Simulation summary

r2SCAN predicts that IrMn3 [P6_3/mmc, No. 194] has a largest atomic magnetic moment of 3.75 Bohr magnetons, a saturation magnetization of 0.83 T, a spin polarization ratio at the Fermi energy (absolute value) of 33 % and a FM stabilisation energy against the most favourable competing order of -333 meV per magnetic atom. As measured, IrMn3 (phase not stated) has an ordered moment of 2.6 μB (for Mn).
r2SCAN gives CuPtFeCrW4 [P4/nmm, No. 129] (remark: the magnetic order is undecided) a largest atomic magnetic moment of 3.13 Bohr magnetons and a FM stabilisation energy against the most favourable competing order of -155 meV per magnetic atom.